Simulation summary

| formula | symmetry | case | method | remark | result |
|---|---|---|---|---|---|
| amorphous In-Ga-Zn oxide (In:Ga:Zn = 5:1:6) | - | O atom (neighbours Zn at 1.85 Å (which has 3 O), Ga at 1.85 Å (4 O), Zn at 2.00 Å (4 O), Zn at 2.40 Å (4 O); 3.93 Å from the defect) at an O vacancy (charge +2; the missing O was bonded to 1 In and 3 Zn; nearest metals Zn at 2.2 Å, In at 2.3 Å, Zn at 2.3 Å, Zn at 2.9 Å and Zn at 3.7 Å) | HSE06 ΔSCF on r²SCAN geometries | not checked against measurements; a learned potential made the glass; includes a lasting rearrangement of the glass; without the cell's charged background, about 0.2 eV higher per unit of positive charge | O 1s BE shift vs. mean O BE of the defect-free film 0.90 eV |
| rhombohedral LaAlO3 | R-3c | Mg on Al's site next to a vacancy of Al, charge -2, atom: O with 1 O at 1.49 Å and 3 La at 2.32 to 3.21 Å, 1.6 Å from the defect | HSE06 ΔSCF on r²SCAN geometries | such values missed their lab check | ΔBE(O 1s) vs. defect-free bulk 1.66 eV |
| layer of (001)-oriented m-HfO2 with an amorphous SiO2 underlayer | - | O atom (bonded to 4 Hf at 2.08 to 2.27 Å; 2.6 Å from the defect's centre; 2.5 Å into the monoclinic HfO2 from the interface) at an O vacancy (charge +2; 3.4 Å into the monoclinic HfO2 from the interface) in a stack | PBEsol ΔSCF on HSE06 geometries | atoms' shifts narrowly missed their lab check; one small model of the interface; atoms move off their sites; the defect has rebonded away from its first site | change in the same atom's O 1s binding energy on introducing the defect 0.49 eV; O 1s chemical shift due to initial-state effects, relative to the same atom in the defect-free system 0.50 eV; final-state relaxation contribution to the O 1s BE shift vs. the same atom with no defect -0.01 eV |
| TiN(001)/a-Al2O3/TiN(001) MIM structure | - | O atom (bonded to 3 Al at 1.77 to 1.87 Å; 3.3 Å from the defect's centre; 5.4 Å into the amorphous Al2O3 from the electrode's outer plane) at an O vacancy (2.2 Å into the amorphous Al2O3 from the electrode's outer plane) in a stack | r²SCAN ΔSCF | atoms' shifts narrowly missed their lab check; one small model of the interface; the stack has a lower, rebuilt form; the shift's zero is unsure by a few tenths of an eV | O 1s CLS vs. the mean BE 3–5.5 Å from the metal in defect-free a-Al2O3 -0.19 eV |
| bare cubic TaN(100), distorted | - | O atom (bonded to H, and to Ta of the surface) of intact adsorbed OH, coverage 0.65 per nm² | r²SCAN ΔSCF on r²SCAN+rVV10 geometries | not checked against measurements; the thin slab distorts; the surface is metastable, as it has a lower form; the slab is probably too thin, so it may be 0.4 eV off | XPS chemical shift of O 1s vs. O bonded to 2 H in H2O(g) (adsorbate-free surface work function added) -5.19 eV; O 1s binding-energy shift excluding final-state relaxation, with the pre-adsorption surface work function added (reference: O bonded to 2 H in gas-phase H2O) -0.74 eV; final-state (FS) term of the O 1s CLS (ref. O bound to 2 H in H2O gas, adsorbate-free surface WF added) -4.45 eV |
| pristine In0.5Ga0.5As(110) | - | O atom (bonded to C, and to Ga of the surface) of intact adsorbed HCOOH, areal coverage of 0.69 per square nanometer | HSE06 ΔSCF on r²SCAN+rVV10 geometries | not checked against measurements; the alloy is an ordered stand-in; less sure, as electrons probably drifted into a level that the hole pulls down | O 1s XPS chemical shift referenced to the O atom bonded to C in the free HCOOH molecule -1.01 eV |
| amorphous Ga-Zn-O with Ga:Zn = 2:1 | - | O atom (neighbours Ga at 1.83 Å (which has 4 O), Ga at 1.87 Å (5 O), Zn at 1.98 Å (4 O)), quenched structure 3, no defects | LAK ΔSCF on r²SCAN geometries | not checked against measurements; a learned potential made the glass | O 1s BE shift vs. mean O BE of the defect-free film 0.07 eV |
| amorphous Al2O3/amorphous In3GaZn2O8 heterostructure | - | O atom (bonded to 3 Al at 1.79 to 1.86 Å; 2.5 Å from the defect's centre; 4.6 Å into the amorphous Al2O3 from the interface) at an O vacancy (charge 0; 3.3 Å into the amorphous Al2O3 from the interface) in a stack | r²SCAN ΔSCF on HSE06 geometries | atoms' shifts narrowly missed their lab check; one small model of the interface | change in the same atom's O 1s binding energy on introducing the defect -0.24 eV |
| amorphous Ga-Zn oxide (Ga:Zn = 1:1) | - | O atom (neighbours Ga at 1.82 Å (which has 4 O), Zn at 1.89 Å (3 O), Ga at 1.89 Å (4 O); 2.89 Å from the defect) at an O vacancy (charge +2; the missing O was bonded to 2 Ga and 2 Zn; nearest metals Ga at 1.9 Å, Zn at 2.2 Å, Zn at 2.3 Å, Ga at 3.3 Å and Zn at 3.6 Å) | LAK ΔSCF on r²SCAN geometries | not checked against measurements; a learned potential made the glass; includes a lasting rearrangement of the glass; without the cell's charged background, about 0.2 eV higher per unit of positive charge | O 1s BE shift vs. mean O BE of the defect-free film 0.52 eV |
| metal-insulator-metal stack of monoclinic (010) HfO2 with (001) TiN electrodes and an additional oxygen dose of 3.7 × 10¹⁴ atoms/cm² | - | O atom (bonded to 1 Si at 1.69 Å and 3 Hf at 2.22 to 2.46 Å; bonded to the added Si; 4.3 Å into the monoclinic HfO2(010) from the electrode's outer plane) at Si on Hf's site (3.6 Å into the monoclinic HfO2(010) from the electrode's outer plane) in a stack | PBEsol ΔSCF on r²SCAN geometries | atoms' shifts narrowly missed their lab check; one small model of the interface; includes a wider rearrangement of the stack; the shift's zero is unsure by a few tenths of an eV | ΔE_B(O 1s) with respect to the mean E_B 3 to 5.5 Å from the metal in monoclinic HfO2(010) without the defect 1.18 eV; frozen-orbital (initial-state) contribution to the O 1s BE shift relative to the mean line of defect-free monoclinic HfO2(010) at 3–5.5 Å from the metal 0.81 eV; O 1s core-level shift due to final-state effects, taking as reference the mean line 3 to 5.5 Å from the metal in the defect-free monoclinic HfO2(010) film 0.37 eV |
| amorphous In-Ga oxide (In:Ga = 2:1) | - | O atom (neighbours Ga at 1.91 Å (which has 4 O), Ga at 1.98 Å (5 O), In at 2.28 Å (6 O), In at 2.32 Å (6 O)), defect-free, quenched sample 7 | LAK ΔSCF on r²SCAN geometries | not checked against measurements; a learned potential made the glass | O 1s BE shift vs. mean O BE of the defect-free film 0.79 eV |
| α-cristobalite SiO2(101) with 4.9 Q³ silanols/nm² | - | O atom (in C13H17O4Zr; bonded to C and O; accepting an H bond from O; one of 2 alike) of the adsorbed product of the step O-Zr(MeCp)2(OMe)* + O3 → O-Zr(MeCp)(OMe)(MeCpO3)* (earlier: Zr(MeCp)2Me(OMe) binds at O-H and loses Me as CH4), areal coverage of 0.61 per square nanometer | PBEsol ΔSCF on r²SCAN+rVV10 geometries | not checked against measurements; the product may have lower forms; less sure, as electrons probably drifted into a level that the hole pulls down | O 1s binding energy shift relative to O bonded to O in gas-phase O3 -2.42 eV |
| amorphous Al2O3/amorphous SiO2 heterostructure | - | O atom (bonded to 3 Al at 1.74 to 1.84 Å; 2.1 Å from the defect's centre; 1.8 Å into the amorphous Al2O3 from the interface) at an O vacancy (charge 0; 0.5 Å into the amorphous Al2O3 from the interface) in a stack | r²SCAN ΔSCF on HSE06 geometries | atoms' shifts narrowly missed their lab check; one small model of the interface | E_B − ⟨E_B⟩ for O 1s (average taken inside the amorphous Al2O3 without the defect) 0.15 eV |
| HfO2 on (001)-oriented Si | - | O atom (bonded to 3 Hf at 2.05 to 2.28 Å; 4.0 Å from the defect's centre; 2.8 Å into the amorphous HfO2 from the interface) at an O vacancy with added 2 H (charge 0; at the interface) in a stack | PBEsol ΔSCF on HSE06 geometries | atoms' shifts narrowly missed their lab check; one small model of the interface | change in the same atom's O 1s binding energy on introducing the defect -0.01 eV; O 1s chemical shift due to initial-state effects, relative to the same atom in the defect-free system 0.02 eV; final-state relaxation contribution to the O 1s BE shift vs. the same atom with no defect -0.03 eV |
| nitrided SiO2 on the polar faces of 4H-SiC | - | O atom (bonded to 1 H at 1.02 Å and 1 Si at 1.58 Å with an angle of 109°; bonded to the added H; 1.3 Å into the amorphous SiO2 from the interface at the C face (000-1) of 4H-SiC) at interstitial H (charge -1; 0.5 Å into the amorphous SiO2 from the interface at the C face (000-1) of 4H-SiC) in a stack | PBEsol ΔSCF on HSE06 geometries | atoms' shifts narrowly missed their lab check; one small model of the interface; its carriers may lie in a trap of the stack's own; the H stays a proton, with its electrons on the stack's own atoms | change in the same atom's O 1s binding energy on introducing the defect -2.02 eV; O 1s chemical shift due to initial-state effects, relative to the same atom in the defect-free system -2.32 eV; final-state relaxation contribution to the O 1s BE shift vs. the same atom with no defect 0.30 eV |
| amorphous HfO2 on amorphous Al2O3 | - | O atom (bonded to 3 Al at 1.72 to 1.83 Å; 2.3 Å from the defect's centre; 2.6 Å into the amorphous Al2O3 from the interface) at an O vacancy (charge 0; 4.2 Å into the amorphous Al2O3 from the interface) in a stack | HSE06 ΔSCF | atoms' shifts narrowly missed their lab check; one small model of the interface | E_B − ⟨E_B⟩ for O 1s (average taken inside the amorphous Al2O3 without the defect) 0.17 eV |
| amorphous Ga-Zn oxide (Ga:Zn = 1:5) | - | O atom (neighbours Zn at 1.87 Å (which has 4 O), Ga at 1.87 Å (3 O), Zn at 1.91 Å (4 O); 2.42 Å from the defect) at an O vacancy (charge 0; the missing O was bonded to 1 Ga and 3 Zn; nearest metals Ga at 1.5 Å, Zn at 1.6 Å, Zn at 2.7 Å, Zn at 2.8 Å and Zn at 3.1 Å) | HSE06 ΔSCF on r²SCAN geometries | not checked against measurements; a learned potential made the glass | O 1s BE shift vs. mean O BE of the defect-free film -0.34 eV |
| SiO2 on polar GaN surfaces | - | O atom (bonded to 2 Si at 1.62 to 1.64 Å with an angle of 128°; 4.0 Å from the defect's centre; 1.4 Å into the amorphous SiO2 from the interface at the N face (000-1) of GaN) at an O vacancy (charge +2; 1.3 Å into the amorphous SiO2 from the interface at the N face (000-1) of GaN) in a stack | r²SCAN ΔSCF on HSE06 geometries | atoms' shifts narrowly missed their lab check; one small model of the interface; includes a wider rearrangement of the stack | E_B − ⟨E_B⟩ for O 1s (average taken inside the amorphous SiO2 without the defect) 0.79 eV |
| amorphous In-Ga-Zn oxide (In:Ga:Zn = 2:3:1) | - | O atom (neighbours Ga at 1.86 Å (which has 5 O), Ga at 1.91 Å (5 O), Zn at 2.03 Å (4 O); 2.8 Å from the defect) at an O vacancy holding one H (charge +1; as H on metal; the missing O was bonded to 1 In, 1 Ga and 1 Zn; nearest metals In at 1.7 Å, Zn at 2.1 Å, Ga at 2.4 Å, In at 3.2 Å and In at 3.4 Å) | LAK ΔSCF on r²SCAN geometries | not checked against measurements; a learned potential made the glass; includes a lasting rearrangement of the glass; without the cell's charged background, about 0.2 eV higher per unit of positive charge | O 1s BE shift vs. mean O BE of the defect-free film -0.08 eV |
| amorphous oxide with a metal composition of In:Ga:Zn = 2:1:3 | - | O atom (neighbours Zn at 1.94 Å (which has 4 O), In at 2.04 Å (4 O), In at 2.10 Å (5 O); 3.88 Å from the defect) at interstitial H (charge -1; as H on metal; nearest metals Zn at 1.7 Å, In at 1.8 Å, Zn at 2.7 Å, Zn at 2.8 Å and Zn at 3.0 Å) | r²SCAN ΔSCF | not checked against measurements; a learned potential made the glass; usually not the lowest form at this charge; includes a lasting rearrangement of the glass; without the cell's charged background, about 0.2 eV higher per unit of positive charge | O 1s BE shift vs. mean O BE of the defect-free film -0.48 eV |
| amorphous SiO2/amorphous InGaZnO4 heterostructure | - | O atom (bonded to 1 Zn at 1.96 Å and 2 In at 2.09 to 2.11 Å; 1.5 Å from the defect's centre; 2.3 Å into the amorphous InGaZnO4 from the interface) at a Ga vacancy with added H (charge -2; 3.0 Å into the amorphous InGaZnO4 from the interface) in a stack | HSE06 ΔSCF | atoms' shifts narrowly missed their lab check; one small model of the interface; includes a wider rearrangement of the stack | E_B − ⟨E_B⟩ for O 1s (average taken inside the amorphous InGaZnO4 without the defect) -0.48 eV |
| amorphous In-Ga-Zn oxide (In:Ga:Zn = 2:1:1) | - | O atom (of those within 4 Å) whose 1s level changes most at an O vacancy (charge 0) | LAK ΔSCF on r²SCAN geometries | not checked against measurements; a learned potential made the glass; some sites may ionize in a larger cell; some sites include a lasting rearrangement of the glass | O 1s BE shift vs. the defect-free film's O mean (average of 33 sites) -0.06 eV; lowest O 1s core-level shift among 33 sites, relative to the mean O 1s binding energy of the defect-free film -0.75 eV; ΔBE(O 1s) relative to the O mean in the defect-free film (max of 33 sites) 0.68 eV; dispersion (1 s.d.) of oxygen 1s core-level shifts among 33 sites 0.36 eV; O 1s XPS binding-energy shift from the element's average in the defect-free film (mean over the 6 sites with a bonding environment of 2 In, 1 Ga and 1 Zn) 0.17 eV |
| amorphous oxide with a metal composition of In:Ga:Zn = 4:1:1 | - | O atom (neighbours Ga at 1.85 Å (which has 4 O), Zn at 1.92 Å (5 O), In at 2.17 Å (6 O)), quenched structure 6, no defects | LAK ΔSCF on r²SCAN geometries | not checked against measurements; a learned potential made the glass | O 1s BE shift vs. mean O BE of the defect-free film 0.37 eV |
| In2O3 in the amorphous state | - | O atom (of a hydroxyl; neighbours In at 2.27 Å (which has 5 O), In at 2.30 Å (4 O), In at 2.31 Å (5 O); H at 0.985 Å; 0.99 Å from the defect) at an O vacancy holding two H (charge +2; as one H on metal and a hydroxyl; the missing O was bonded to 3 In; nearest metals In at 2.2 Å, In at 2.3 Å, In at 2.4 Å, In at 3.2 Å and In at 3.2 Å) | r²SCAN ΔSCF | a learned potential made the glass; without the cell's charged background, about 0.2 eV higher per unit of positive charge | O 1s BE shift vs. mean O BE of the defect-free film 1.57 eV |